DFT results

* CH₃NC(CH₃)NCH on Co/Si-terminated CoSi₂(110): rev-vdW-DF2 shortest adsorbate-to-substrate C–Si bond distance 1.89 angstrom, shortest adsorbate-to-substrate N–Co bond distance 2.00 angstrom, shortest adsorbate-to-substrate N–Si bond distance 1.83 angstrom, longest C–N bond in the adsorbed species 1.46 angstrom, d(C–C) in the adsorbate 1.50 angstrom